Calculated properties

- (0001) surface of β-Si3N4 bearing 6.0 NH2 and 6.0 NH per square nanometer, band of the antisymmetric Si-N stretch of NH bonded to two Si (one mode per cell) at the reacting site before the step Ru(chd)(CO)3 → Ru(chd)(CO)2* + CO (chd = 1,3-cyclohexadiene), simulation cell of 1.5 nm²: r2SCAN+rVV10 (remark: such values missed their lab check in r2SCAN+rVV10; less sure, as it couples to atoms that were held) band position (harmonic approximation) 949 1/cm
- clean p(2×2)-reconstructed Ge(100) surface with asymmetric dimers, band of the rock of CH2 bonded to C and N (mixed with the rock of CH3 bonded to C; N-C stretch of CH3 bonded to N; the higher in wavenumber of 2 such; one mode per cell) at the reacting site after the step Hf(NEtMe)4 → Hf(NEtMe)3* + NEtMe*, simulation cell of 1.3 nm²: r2SCAN+rVV10 (remark: the product may have lower forms) band position (harmonic approximation) 1156 1/cm
- α-cristobalite SiO2(101) with 4.9 single silanols per nm², band of the O-H stretch of weakly hydrogen-bonded OH bonded to Si (3 modes per cell) at the reacting site before the step La-O-H* + HfCl4 → La-O-HfCl3* + HCl (earlier: LaCp3 binds at O-H and loses Cp as CpH, then H2O replaces the grafted group's Cp with OH, releasing CpH (twice)), 1.6 nm² cell: DFT (PBEsol) (remark: such values missed their lab check in r2SCAN+rVV10; other bonds also changed, which the equation doesn't show) intensity-weighted harmonic frequency ΣI_iω_i/ΣI_i 3616 1/cm
- A-type lanthanum oxide, Si-Al pair (Si_La–Al_La), charge -1, C1 symmetry, local vibrational mode: the 4th highest of 7, mainly a stretch of O-Al: DFT (r2SCAN) (remark: its lab check passed, but had no case like this; the structure may be metastable in r2SCAN) harmonic wavenumber ν̃ 678 1/cm